crystal; space group; theory; theoretical band gap [eV]
Na3O(N3); R-3m; r²SCANh; 3.73